formula; system; method; remark; result
ZrO₂:(Si,Ti) in the polar Pca2₁ phase, on 3.12% and 3.12% of cation sites respectively; fully relaxed, one Zr₃₀SiTiO₆₄ special quasirandom structure (SQS), single-domain, x_1 along the long axis and x_3 along P, with P referenced to fluorite; PBEsol; "not checked against measurements; the polar phase is strongly distorted; functionals disagree widely"; "piezoelectric tensor component d33 -3.7 pm/V; d33,f piezo coefficient of a clamped thin film (c-axis direction) -5.62 pm/V"
HfO₂ (polar orthorhombic, Pca2_1) co-doped with Y on 6.25% and Ce on 3.12% of cation sites, with charge-compensating vacancies on 1.56% of the O sublattice; fully relaxed, one Hf₂₉Y₂CeO₆₃ special quasirandom structure (SQS), single-domain, x_1 along the long axis and x_3 along P, with P referenced to fluorite; HSE06; not checked against measurements; "piezoelectric tensor component d33 -1.6 pm/V; piezoelectric tensor component d31 -3.2 pm/V; piezoelectric tensor component d32 -1.7 pm/V; piezoelectric tensor component d15 -2.9 pm/V; piezoelectric tensor component d24 6.0 pm/V; d33,f piezo coefficient of a clamped thin film (c-axis direction) -3.00 pm/V"
magnesium- and silicon-codoped wurtzite Al₀.₆₇Sc₀.₃₃N, with 2.08% and 2.08% of cation sites occupied, respectively; zero pressure, one Al₃₀Sc₁₆SiMgN₄₈ SQS, single-domain state; r2SCAN+rVV10; this method missed its lab check; "piezoelectric tensor component d33 22.4 pm/V; piezoelectric tensor component d31 -8.1 pm/V; piezoelectric tensor component d15 -2.4 pm/V; d33,f piezo coefficient of a clamped thin film (c-axis direction) 12.05 pm/V"
wurtzite ZnS doped with 16.7% Mg on the cation sites; zero pressure, one Zn₄₀Mg₈S₄₈ SQS, single-domain state; PBEsol; not checked against measurements; "piezoelectric tensor component d33 3.3 pm/V; piezoelectric tensor component d31 -1.9 pm/V; piezoelectric tensor component d15 -5.0 pm/V; d33,f piezo coefficient of a clamped thin film (c-axis direction) 2.00 pm/V"
calcium- and niobium-codoped wurtzite GaN, with 8.33% and 4.17% of cation sites occupied, respectively; zero pressure, one Ga₄₂Ca₄Nb₂N₄₈ SQS, single-domain state; HSE06; the same calculation in r2SCAN+rVV10 missed its lab check; "piezoelectric tensor component d33 4.4 pm/V; piezoelectric tensor component d31 -2.0 pm/V; piezoelectric tensor component d15 -3.2 pm/V; d33,f piezo coefficient of a clamped thin film (c-axis direction) 3.07 pm/V"
Sc-doped wurtzite ZnO with Sc on 8.33% of cation sites and charge-compensating vacancies on 4.17% of cation sites; zero pressure, one Zn₄₂Sc₄O₄₈ SQS, single-domain state; LDA; "the same calculation in r2SCAN+rVV10 missed its lab check; functionals disagree widely"; "piezoelectric tensor component d33 22.6 pm/V; d33,f piezo coefficient of a clamped thin film (c-axis direction) 11.21 pm/V"
polar orthorhombic (Pca21) HfO2 with La on 3.12% of the cation sites, Y on 3.12% of the cation sites and compensating vacancies on 1.56% of the O sites; stress-free, one quasi-random Hf30LaYO63 cell, single domain, axis 1 the long one and 3 along the polarization as counted from fluorite; r2SCAN+rVV10; not checked against measurements; "piezoelectric tensor component d33 -2.5 pm/V; piezoelectric tensor component d31 -2.0 pm/V; piezoelectric tensor component d32 -2.6 pm/V; piezoelectric tensor component d15 -2.4 pm/V; piezoelectric tensor component d24 6.1 pm/V; d33,f piezo coefficient of a clamped thin film (c-axis direction) -3.93 pm/V"
Al,Cl-codoped polar orthorhombic ZrO₂ (Pca2₁) with Al on 3.12% of cation sites and Cl on 1.56% of anion sites; fully relaxed, one Zr₃₁AlO₆₃Cl special quasirandom structure (SQS), single-domain, x_1 along the long axis and x_3 along P, with P referenced to fluorite; r2SCAN+rVV10; not checked against measurements; "piezoelectric tensor component d33 -2.9 pm/V; piezoelectric tensor component d31 -4.0 pm/V; piezoelectric tensor component d32 -3.2 pm/V; piezoelectric tensor component d15 -4.3 pm/V; piezoelectric tensor component d24 7.9 pm/V; d33,f piezo coefficient of a clamped thin film (c-axis direction) -4.97 pm/V"
polar orthorhombic (Pca21) ZrO₂ with Tm on 6.25% of the cation sites and compensating vacancies on 1.56% of the O sites; fully relaxed, one Zr₃₀Tm₂O₆₃ special quasirandom structure (SQS), single-domain, x_1 along the long axis and x_3 along P, with P referenced to fluorite; HSE06; not checked against measurements; "piezoelectric tensor component d33 -1.3 pm/V; piezoelectric tensor component d31 -3.2 pm/V; piezoelectric tensor component d32 -2.7 pm/V; piezoelectric tensor component d15 -3.4 pm/V; piezoelectric tensor component d24 7.6 pm/V; d33,f piezo coefficient of a clamped thin film (c-axis direction) -3.02 pm/V"
polar orthorhombic (Pca21) Hf0.75Zr0.25O2 with Si on 6.25% of the cation sites; stress-free, one quasi-random Hf23Zr7Si2O64 cell, single domain, axis 1 the long one and 3 along the polarization as counted from fluorite; HSE06; "not checked against measurements; uncertain, as one strain is very soft"; "piezoelectric tensor component d33 -7.7 pm/V; piezoelectric tensor component d31 -19.8 pm/V; piezoelectric tensor component d32 2.2 pm/V; piezoelectric tensor component d15 -47.4 pm/V; piezoelectric tensor component d24 5.2 pm/V"
polar orthorhombic (Pca21) ZrO2 with Tb on 18.8% of the cation sites and compensating vacancies on 4.69% of the O sites; stress-free, one quasi-random Zr26Tb6O61 cell, single domain, axis 1 the long one and 3 along the polarization as counted from fluorite; PBEsol; "not checked against measurements; the polar phase is strongly distorted; a more distorted form of the stress-free polar phase is lower"; "piezoelectric tensor component d33 -1.0 pm/V; piezoelectric tensor component d31 3.5 pm/V; piezoelectric tensor component d32 -1.4 pm/V; piezoelectric tensor component d15 4.8 pm/V; piezoelectric tensor component d24 14.2 pm/V; d33,f piezo coefficient of a clamped thin film (c-axis direction) -0.56 pm/V"
polar orthorhombic (Pca21) Hf0.75Zr0.25O2 with Y on 12.5% of the cation sites and compensating vacancies on 3.12% of the O sites; stress-free, one quasi-random Hf21Zr7Y4O62 cell, single domain, axis 1 the long one and 3 along the polarization as counted from fluorite; LDA; not checked against measurements; "piezoelectric tensor component d33 -1.8 pm/V; piezoelectric tensor component d31 3.1 pm/V; piezoelectric tensor component d32 -3.1 pm/V; piezoelectric tensor component d15 4.3 pm/V; piezoelectric tensor component d24 11.8 pm/V; d33,f piezo coefficient of a clamped thin film (c-axis direction) -1.92 pm/V"